## pristine α-Al₂O₃(0001), Cl atom (in Cl2OW; bonded to W, and to Al of the surface) of reacted WOCl4 (split into Cl2OW (on Al and O) and 2 × Cl (on Al)), surface coverage 0.73 nm⁻²
HSE06 ΔSCF on r²SCAN+rVV10 geometries results
remark: its lab check passed, but had no case like this; other products may be lower
core-level Cl 2p3/2 binding energy (from the vacuum level of the adsorbate-free surface, calibrated to one measured line): 205.04 eV

## F at the Σ5 (210)[001] symmetric tilt grain boundary in bcc W, taking the place of tungsten atoms, 1.11 solute atoms per square nanometre
r²SCAN + Landauer transport results
remark: this method missed its lab check on pure metals' clean boundaries; the functionals differ widely on the added resistance; may not be converged
specific resistance added to the clean boundary's: -0.090 fΩ m²
specific resistance: 1.32 fΩ m²
mean electron reflection probability: 53.0 %
Landauer conductance per area: 0.4009 ×10¹⁵ S/m²

## amorphous Ga-Zn mixed oxide with a molar Ga-to-Zn ratio of 5:1, Ga atom (bonded to 4 O; 3.39 Å from the defect) at an O vacancy holding two H (charge 0; as two H on metals; the missing O was bonded to 3 Ga; nearest metals Ga at 1.7 Å, Ga at 1.9 Å, Ga at 2.3 Å, Ga at 3.3 Å and Ga at 3.4 Å)
r2SCAN results
remark: not checked against measurements; a learned potential made the glass; with the core hole its sign may differ
initial-state Ga 1s binding-energy shift (relative to its element's mean in the defect-free film): 0.29 eV
initial-state Ga 1s binding-energy shift (relative to the same atom without the defect): -0.06 eV

## regular Si-Si bond with added S near the interface of SiO₂ on Si₀.₅Ge₀.₅(001) strained to Si, at a depth of 1.6 Å in the Si₀.₅Ge₀.₅ from interface 1
HSE06 results
remark: one site in one model; not checked against measurements
passivation reaction energy (negative if exothermic) exchanging atoms with orthorhombic S8 (Fermi level at mid-gap of Si0.5Ge0.5): -0.69 eV
passivation reaction energy (negative if exothermic) from H2S, releasing H2 (Fermi level at mid-gap of Si0.5Ge0.5): -0.27 eV